Task: estimate the r2SCAN+rVV10 result for CsSc$_{6}$Sb$_{2}$Te$_{7}$ (P-31m, #162).
Answer: K$_{0}$ 22 GPa

Q: What does r2SCAN+rVV10 give for tetragonal Cs2PdI4 (P4/mmm)?
A: The K$_{0}$ is 10 GPa.

Q: What does DFT-r2SCAN give for SrSi$_{4}$O$_{9}$ (Pbcm, #57)?
A: The K$_{0}$ is 44 GPa.

Q: What does DFT-r2SCAN give for CoAl3O6 (Pc)?
A: The K$_{0}$ is 260 GPa.